First-principles data

| compound | case | functional | remark | result |
|---|---|---|---|---|
| interstitial F in the subsurface of Ni/Si-terminated NiSi(111) | axes b < a < c, the most weakly bound atom of an adsorbed layer of 10.4 F atoms/nm² (8 per cell), with the others left on the surface, most stable site 2.15 to 4.3 Å deep | rev-vdW-DF2 | a host atom moved far off its site | frequency ν of the softest of the three localized F modes with the host held fixed 170 cm-1; middle of the three vibrational frequencies of F (host atoms fixed) 247 cm-1; ν_max(F) (highest of 3 modes, fixed host) 364 cm-1 |
| transition state for diffusion of F into the Si-terminated C54-TiSi2(111) surface | axes a < b < c, the most weakly bound atom of an adsorbed layer of 4.4 F atoms/nm² (3 per cell), with the others left on the surface, between its most stable site up to 2.15 Å deep and that 2.15 to 4.3 Å deep | rev-vdW-DF2 | the clean surface is partly reconstructed | lower of the two F vibrational frequencies perpendicular to the path (host atoms fixed) 269 cm-1; frequency ν of the stiffer of the two F vibrations perpendicular to the diffusion path, host held fixed 355 cm-1 |
| added fluorine atom in amorphous Ta4N5 | in one cell, at the most stable site, with nearby atoms Ta 2.23, Ta 2.26, N 2.44, Ta 2.65, Ta 2.73 Å away | r2SCAN meta-GGA | a learned potential made the glass | frequency of the lowest of three localized F vibrations with the host held fixed 202 cm-1; F vibrational frequency (host atoms fixed, middle of three modes) 271 cm-1; fluorine vibrational wavenumber in the fixed host (highest of three modes) 368 cm-1 |